First-principles data

DFT-r2SCAN run on Pd₄PtIn₅ (P4/mmm) finished: colour CIELAB (L*) = 73, colour CIELAB (a*) = -1, colour CIELAB (b*) = 3, colour CIELAB (C*) = 3
DFT-r2SCAN run on Sc₂MoRu₅B₂ (P4/mbm) finished: colour CIELAB (L*) = 81, colour CIELAB (a*) = -1, colour CIELAB (b*) = 1, colour CIELAB (C*) = 1